First-principles data

* WC-type niobium nitride (P-6m2, no. 187), (11-20)-oriented surface, slab thickness = 10.3 Å: PBEsol DOS within ~0.2 eV of EF 0.454 states/eV per atom
* TiMg2GeO6 (R3, no. 146), neutral interstitial copper atom (Cu_i), supercell of 40 atoms: LDA maximum change in position of a host atom 0.303 Å
* C15 CuBe2: PBE a-axis length 6.022 Å; vs expt.: a = 5.94 Å (C15 (Cu2Mg type))
* CdCl2-type cobalt chloride, atomically thin sheet, 4L: rev-vdW-DF2 cleavage energy Ecl 0.25 J/m²
* Na4H3F (P4/mmm, no. 123), (110)-oriented surface, slab thickness = 4.8 Å: MACE-MPA-0 (machine-learned potential) specific surface energy 0.28 J/m²
* SnGeSb4Te8 (Cm): LDA average volume per atom 30.6 Å³/atom
* MnTa (Cmmm, no. 65), (100)-oriented surface, slab thickness = 6.4 Å: PBE calculated VBM–CBM gap 0.00 eV
* alpha′-InAg3, neutral silver on the indium site (AgIn), supercell of 32 atoms: PBE mean outward relaxation of the nearest neighbours around the defect -0.022 Å, maximum change in position of a host atom 0.022 Å
* SnGe2S3 (P3m1, no. 156), (11-20)-oriented surface, slab thickness = 3.8 Å: PBE (remark: doubtful: it includes the strain energy of another functional's geometry) specific surface energy 0.04 J/m²
* beta-Sn3N4 (P63/m), (0001) surface, 8.6 Å film: PBE E_vac − E_CBM 5.50 eV
* Ag3LiCl4 (C2/m, no. 12), (100)-oriented surface, slab thickness = 19.1 Å: PBE ⟨dNN⟩ 2.621 Å, slab thickness between the outermost nuclei 16.47 Å, smallest interatomic separation 2.421 Å
* ordered Zr0.25Ti0.75N (R-3m, no. 166): PBE average volume per atom 10.2 Å³/atom
* B2AlP2As (P3m1, no. 156), (11-20)-oriented surface, slab thickness = 7.0 Å: r²SCAN+D3(BJ) (remark: doubtful: it includes the strain energy of another functional's geometry) specific surface energy 1.18 J/m²
* ordered Hf0.25Zr0.75O2 (Pmm2, no. 25), fluorine substituting for oxygen (FO) (site 1 of 6), 6.25% F doping: PBE a-axis length 3.445 Å, lattice parameter b 7.757 Å, c 5.206 Å, mean dopant–neighbour distance over the 2 closest atoms 2.238 Å, relative change in volume per atom 0.731 %
* Mo2S3Se, P substituting for S (site 2 of 3) in a sheet, 5.56% P: r²SCAN thickness t measured between outermost atomic centres 3.255 Å, mean dopant–neighbour distance over the 3 closest atoms 2.402 Å, relative variation of the area per atom 0.736 %
* CdHgTe2 (Pmc21), (110) surface, 8.0 Å film: r²SCAN ionisation energy 5.34 eV